Calculated properties

(100)-oriented LaIr₂GeSi surface (No. 107), slab thickness = 8.3 Å; r2SCAN+SOC; work function: 4.04 eV
(101)-oriented TiTa surface (No. 123), slab thickness = 10.3 Å; PBEsol; work function: 3.58 eV
WTi2VC4, (11-20) film, about 8 Å thick, with Ta for the outermost Ti; SOGGA; work function: 4.28 eV
Au2Ga2Sb (P63/mmc), (0001) surface, 12.8 Å film; HSE06; work function: 4.22 eV